[r2SCAN shifted to the HSE06 gap] Ga16S31Sr8 [P1]: direct absorption onset at α = 1 μm⁻¹ = 2.81 eV, calculated offset of the absorption onset above the band gap = 0.01 eV, direct absorption onset at α = 10 μm⁻¹ = 2.84 eV, optical absorption coefficient for vertical transitions at a wavelength of 589 nm = 0.00 per μm, ideal solar cell efficiency for a 0.5 μm thick absorber with direct absorption only = 5.2 %
[r2SCAN shifted to the HSE06 gap] Ba(NO3)Cl [Pnma]: direct absorption onset at α = 1 μm⁻¹ = 5.06 eV, calculated offset of the absorption onset above the band gap = 0.17 eV, direct absorption onset at α = 10 μm⁻¹ = 5.30 eV, optical absorption coefficient for vertical transitions at a wavelength of 589 nm = 0.00 per μm, ideal solar cell efficiency for a 0.5 μm thick absorber with direct absorption only = 0.0 %
[r2SCAN+rVV10 shifted to the HSE06 gap] F6In2Si [Fmmm]: direct absorption onset at α = 1 μm⁻¹ = 3.77 eV, calculated offset of the absorption onset above the band gap = 0.75 eV, direct absorption onset at α = 10 μm⁻¹ = 3.77 eV, optical absorption coefficient for vertical transitions at a wavelength of 589 nm = 0.00 per μm, ideal solar cell efficiency for a 0.5 μm thick absorber with direct absorption only = 0.3 %
[r2SCAN shifted to the HSE06 gap] Bi14O16(SeO4)5 [C2]: direct absorption onset at α = 1 μm⁻¹ = 4.14 eV, calculated offset of the absorption onset above the band gap = 0.28 eV, direct absorption onset at α = 10 μm⁻¹ = 4.77 eV, optical absorption coefficient for vertical transitions at a wavelength of 589 nm = 0.00 per μm, ideal solar cell efficiency for a 0.5 μm thick absorber with direct absorption only = 0.0 %
[r2SCAN+rVV10 shifted to the HSE06 gap] C14H15NO5 [P1]: direct absorption onset at α = 1 μm⁻¹ = 3.67 eV, calculated offset of the absorption onset above the band gap = 0.00 eV, direct absorption onset at α = 10 μm⁻¹ = 3.68 eV, optical absorption coefficient for vertical transitions at a wavelength of 589 nm = 0.00 per μm, ideal solar cell efficiency for a 0.5 μm thick absorber with direct absorption only = 0.6 %
[r2SCAN shifted to the HSE06 gap] O12Sc2Se4Sr [P-1]: direct absorption onset at α = 1 μm⁻¹ = 5.70 eV, calculated offset of the absorption onset above the band gap = 0.07 eV, direct absorption onset at α = 10 μm⁻¹ = 6.07 eV, optical absorption coefficient for vertical transitions at a wavelength of 589 nm = 0.00 per μm, ideal solar cell efficiency for a 0.5 μm thick absorber with direct absorption only = 0.0 %
[r2SCAN shifted to the HSE06 gap + spin-orbit coupling] K5NpO6 [C2/m]: direct absorption onset at α = 1 μm⁻¹ = 3.44 eV, calculated offset of the absorption onset above the band gap = 0.43 eV, direct absorption onset at α = 10 μm⁻¹ = 4.63 eV, optical absorption coefficient for vertical transitions at a wavelength of 589 nm = 0.00 per μm, ideal solar cell efficiency for a 0.5 μm thick absorber with direct absorption only = 2.1 %
[r2SCAN shifted to the HSE06 gap] HoILi2O6 [R-3] (remark: 4f levels left out): direct absorption onset at α = 1 μm⁻¹ = 5.21 eV, calculated offset of the absorption onset above the band gap = 0.29 eV, direct absorption onset at α = 10 μm⁻¹ = 5.79 eV, optical absorption coefficient for vertical transitions at a wavelength of 589 nm = 0.00 per μm, ideal solar cell efficiency for a 0.5 μm thick absorber with direct absorption only = 0.0 %